Simulation summary

With mBEEF, we obtain for the (001) surface of RbAuBr4 (P21/c) (17.5 Å film) (remark: doubtful: it includes the strain energy of another functional's geometry) a specific surface energy of 0.10 J m-2.

With HSE06 hybrid DFT, we obtain for V$_\text{Ge}^{0}$ (site 2 of 3) in ScGe$_3$ (Cmcm, No. 63) (32-atom supercell, Ge-rich conditions) (remark: doubtful: it includes the strain energy of another functional's geometry) an E$_f$ of 1.41 eV.

With r2SCAN+SOC, we obtain for V$_\text{C}^{0}$ (5-fold site) in Hf$_6$C$_5$ (R$\bar{3}$m, No. 166) (simulation box of 33 atoms) a D(E) averaged from about 0.4 eV below to about 0.4 eV above E$_F$ of 0.332 states/eV per atom.

Calculations on Sb$_\text{Se}$ in KBiSeTe (R3m, No. 160) (on 1 of 7 sublattice sites) with r2SCAN meta-GGA yield a unit-cell parameter a of 4.433 Å, a unit-cell edge length c of 24.15 Å, an average distance from the impurity site to the 6 nearest atoms of 3.260 Å and a relative variation of the volume per atom of 1.375 %.

Calculations on MnVSn$_2$Se$_8$ (P$\bar{1}$, No. 2) with r2SCAN+rVV10 (remark: not the ground state) yield an average distance from V to its 6 nearest neighbors of 2.547 Å.

With HSE06 hybrid DFT, we obtain for ordered CdSn$_{0.5}$Si$_{0.5}$P$_2$ (I$\bar{4}$, No. 82) a cell volume per atom of 23.3 Å3/atom.

Calculations on Pb$_\text{Ga}$ in GaAl$_5$ (P$\bar{3}$m1, No. 164) (on 1 of 4 sublattice sites) with MACE-MPA-0 (machine-learned potential) yield a substitution energy E$_{sub}$ of 1.23 eV.

With r2SCAN meta-GGA, we obtain for the (110) Co$_4$PtNi$_8$ surface (C2/m, No. 12) (9.6 Å thick film) a net spin moment of 1.10 μ_B/atom.

With r2SCAN+D3(BJ), we obtain for V$_\text{O}^{0}$ (next to 2 In and 1 Sb) in MoIn$_2$SbO$_8$ (Cmmm, No. 65) (simulation box of 24 atoms) (remark: not the ground state) a net spin magnetization integrated over the cell of 2 μB and a largest local magnetic moment (spin contribution) of 0.559 μB.

Calculations on Mo2Si3C5 (Imm2) with PET-MAD-S 1.6 (machine-learned potential) yield a frequency of the lowest Γ-point optical mode (negative values denote imaginary frequencies) of 108.7 cm⁻¹.

Calculations on the (001) Pt$_3$Cu$_4$ surface (C2/m, No. 12) (12.2 Å thick film) with r2SCAN meta-GGA yield an average nearest-neighbor distance of 2.555 Å, a slab thickness between the outermost nuclei of 11.12 Å and a minimum nearest-neighbour distance of 2.500 Å.

Calculations on the (001) Co$_8$Cu surface (I4/mmm, No. 139) (7.0 Å thick film) with MEAM (force field) yield a specific surface energy of 2.09 J m-2.